InGe2NbO8 (I-4m2, #119) was studied in hybrid DFT (HSE06), where its computed E_g (direct) equals 4.69 eV and its computed band-gap energy (incl. SOC) equals 4.69 eV. VIrSn (F-43m, #216) was studied in DFT (r2SCAN), where its computed E_g (direct) equals 1.25 eV and its computed band-gap energy (incl. SOC) equals 0.49 eV. Rb3Na2RhF9 (P-3m1) was studied in hybrid DFT (HSE06), where its computed E_g (direct) equals 1.67 eV. RbCuTiS3 (P21/m, #11) was studied in hybrid DFT (HSE06), where its computed E_g (direct) equals 1.05 eV and its computed band-gap energy (incl. SOC) equals 0.96 eV.